Simulation summary

When MnTa3(PO4)6 (P1, #1) is calculated with r2SCAN+U, the electron effective mass is 7.00 m_0.
We ran r²SCAN on KTl(SH)2 (I4/m, #87) and found that its electron effective mass is 0.32 m_0.
We ran r2SCAN+rVV10 on ordered Mg0.5Hg0.5Te (I-42d, #122) and found that its electron effective mass is 0.14 m_0.
We ran r2SCAN+rVV10 on MnSn2Se3 (Pnma, #62) and found that its electron effective mass is 0.32 m_0.